With HSE06, we obtain for LaTaN2O [Fmmm] (remark: doubtful: the k-mesh, or the interpolation on it, may be too coarse) an onset of strong absorption (10 per μm) of 2.413 eV.
With r2SCAN, we obtain for a neutral V_S center (next to 2 Au) in LaAuS2 (lanthanum gold sulfide) [Pc, no. 7] (32-atom supercell) a largest shift of a host atom of 0.641 Å.
With PBEsol, we obtain for a (100)-oriented surface of Mg2Si (magnesium silicide) [P4/nmm, no. 129] (slab thickness = 4.1 Å) a surface energy of 0.74 J/m².
With r2SCAN, we obtain for a neutral V_Al center in intermetallic Hf5AlSn2 [C2/c, no. 15] (32-atom supercell) a density of states within about 0.4 eV of the Fermi level of 0.868 states/eV per atom.